LDA run on SrVCoP₂ (strontium vanadium cobalt phosphide) (I4̄m2, no. 119) finished: electronic density of states near the Fermi level (within about 0.2 eV) = 0.904 states/eV per atom, spin polarization around the Fermi energy = 15.28 %, maximum site-projected spin moment = 0.252 μB, magnetocrystalline anisotropy energy (MAE, easy axis positive) = 0.000 meV/atom, MCA energy density (+ easy axis, − easy plane) = 0.004 MJ/m³, orbital magnetic moment μL of the most magnetic species = 0.001 μB
HSE06 run on half-Heusler TiNiSn (F4̄3m, no. 216) finished: calculated smallest valence-to-conduction band gap at the same k-point = 1.580 eV
r²SCAN run on intermetallic AuGa₂ (Pbca, no. 61), on the lattice of AuSn2 finished: electronic density of states near the Fermi level (within about 0.4 eV) = 0.471 states/eV per atom
r²SCAN run on Ag9InSn2 (P-6m2), +3% biaxial strain in the (0001) plane, other dimensions held finished: electronic density of states near the Fermi level (within about 0.4 eV) = 0.306 states/eV per atom, average of the two in-plane principal stresses (tension taken as positive) = 4.498 GPa
SevenNet-0 (machine-learned potential) run on HfZr₃VO₁₀ (hafnium zirconium vanadium oxide) (R3m, no. 160) finished: cell volume per atom = 11 Å³/atom
r²SCAN run on PbCdSe₂ (lead cadmium selenide) (P3m1, no. 156), at 2 GPa finished: cell volume per atom = 32 Å³/atom
HISS run on SrMoFeP₂ (strontium molybdenum iron phosphide) (I4̄m2, no. 119), spins parallel finished: calculated band gap Eg = 0.0 eV
r²SCAN run on Cd5S4Se (R3m), +1% biaxial strain in the (0001) plane, other dimensions held finished: hole effective mass (harmonic mean over directions) = 0.396 m_e, strain energy per atom = 1.651 meV/atom, average of the two in-plane principal stresses (tension taken as positive) = 1.287 GPa
HSE06 run on Co₆HfZrTiSi₆ (Fmm2, no. 42) finished: cell volume per atom = 13 Å³/atom
optB88-vdW run on CdSnS (cadmium tin sulfide) (Cmcm, no. 63), at 1 GPa finished: cell volume per atom = 25 Å³/atom
r²SCAN run on HfZrTi₂Nb₄Ge₄ (Amm2, no. 38), +2% uniaxial strain along [100] finished: cell volume per atom = 18 Å³/atom
LDA run on hcp Al (P6₃/mmc, no. 194) finished: electronic density of states near the Fermi level (within about 0.2 eV) = 0.419 states/eV per atom, mean Fermi velocity ⟨vF⟩ = 14.67 10⁵ m/s
PBEsol run on intermetallic Fe₅Ir₄ (I4/mmm, no. 139) (remark: not the ground state) finished: bulk elastic modulus = 241 GPa
PBEsol run on Ga₃PAsSb (P3m1, no. 156) finished: cell volume per atom = 24 Å³/atom
PBEsol run on Y4C2SeS (R3m) finished: E_f = -1.2 eV per atom
WC run on AmI₂ (americium iodide) (P2₁/c, no. 14) finished: maximum site-projected spin moment = 6.612 μB
r²SCAN run on TaSbRh₆ (P4/mmm, no. 123), -1.2% uniaxial strain along [110] finished: lattice constant a = 3.873 Å, c = 7.846 Å, calculated density = 12.99 g cm⁻³, mean distance to the closest neighbouring atom = 2.711 Å, min. Rh–1NN distance = 2.708 Å, maximum distance from Rh to its first-shell neighbors = 2.805 Å
PBEsol run on intermetallic V₅RhCd₂ (P4̄m2, no. 115) finished: 589 nm reflectivity = 61.67 %, refractive index at 589 nm = 3.129, extinction coefficient κ (λ = 589 nm) = 3.950, refractive index at 193 nm = 0.991, extinction coefficient κ (λ = 193 nm) = 2.016
OFR2 run on La2N3 (P-3m1) finished: electronic density of states near the Fermi level (within about 0.2 eV) = 1.387 states/eV per atom
PET-MAD-S 1.6 (machine-learned potential) run on Bi₂Ir₂O₇ (bismuth iridium oxide) (Fd3̄m, no. 227), +1.6% uniaxial strain along [111] finished: strain energy per atom = 2.486 meV/atom, uniaxial stress σ (positive in tension) = 3.832 GPa
rMS-RPBEl run on FeB-type ZrGe, -0.75% biaxial strain in the (001) plane finished: electronic density of states near the Fermi level (within about 0.2 eV) = 0.228 states/eV per atom
HSE06 run on intermetallic SmAg₂Zn (R3̄m, no. 166) finished: electronic density of states near the Fermi level (within about 0.2 eV) = 0.994 states/eV per atom, spin polarization around the Fermi energy = 60.56 %, maximum site-projected spin moment = 5.404 μB
SCAN+rVV10 run on HfTiSi (hafnium titanium silicide) (P4/nmm, no. 129) finished: E_f = -0.7 eV per atom
r²SCAN run on In₅N₂Sb₃ (Imm2, no. 44), at 1 GPa finished: maximum distance from In to its first-shell neighbors = 3.396 Å, ΔV/V = -1.614 %